Simulation summary

Fe3Pt2Pd5 (space group P4/mmm)
functional: optPBE-vdW
density of states within about 0.2 eV of the Fermi level: 0.903 states/eV per atom
spin polarisation near the Fermi level: -41.06 %
largest spin moment on one atom: 3.049 μB